First-principles data

Lu<sub>2</sub>ScAgO<sub>6</sub> (P-1) was studied in SevenNet-0 (machine-learned potential) (remark: without LO-TO splitting), where its top zone-centre optical mode equals 585 cm⁻¹. Within SevenNet-l3i5 (machine-learned potential), VSi<sub>3</sub>C<sub>4</sub> (R3m) (remark: without LO-TO splitting) is found to have a top zone-centre optical mode of 838 cm⁻¹. Within PBEsol, Cu<sub>5</sub>PO<sub>4</sub>Te (P4/nmm) (remark: without LO-TO splitting) is found to have a top zone-centre optical mode of 984 cm⁻¹. Au<sub>4</sub>CuGa (Cmmm) was studied in HSE06 (remark: doubtful: it relaxed to a cell whose proportions differ from the given one's by over 8%; without LO-TO splitting), where its top zone-centre optical mode equals 168 cm⁻¹. Within PBEsol, Bi3RuTi2O9 (P-3m1) (remark: without LO-TO splitting) is found to have a top zone-centre optical mode of 739 cm⁻¹. Within PET-OMat-S (machine-learned potential), CdScPdNi (F-43m) (remark: without LO-TO splitting) is found to have a top zone-centre optical mode of 210 cm⁻¹. Within PET-MAD-S 1.6 (machine-learned potential), PbCuSeF (P4/nmm) (remark: without LO-TO splitting) is found to have a top zone-centre optical mode of 246 cm⁻¹. Within PBEsol, Rb<sub>2</sub>Si<sub>3</sub>Te<sub>5</sub> (C2/m) (remark: without LO-TO splitting) is found to have a top zone-centre optical mode of 313 cm⁻¹.